Calculated properties

Formula	Symmetry	Theory	Volume [Å³/atom]
Ti-W-Cu compound TiWCu$_2$	P4mm	PET-MAD-S 1.6 (machine-learned potential)	13.9